- cesium hexabromopalladate(IV) [I4/mmm]: r2SCAN+rVV10 E_form -1.1 eV per atom
- Mo2NiC2 [I4/mmm]: r2SCAN E_form 0.0 eV per atom